First-principles data

Within HSE06, Ra(NO3)2 [P21/m] is found to have a calculated minimum direct band gap of 5.23 eV.